Calculations on Mn2CrSbS6 in Cm with r²SCAN+rVV10 yield a density of 3.91 g/cm³, a cohesive energy of 3.96 eV/atom and a states at Fermi level of 0.044 per eV per atom.

With r2SCAN, we obtain for Ba3RhAs3 in C2/m (without spin polarization) a formation energy of -1.16 eV per atom.

With r2SCAN, we obtain for Fe3Rh4In in Im-3m a volume of 14.2 Å³ per atom.

Calculations on KAl2SbO6 in Cm with r²SCAN+rVV10 yield a volume of 11.6 Å³ per atom.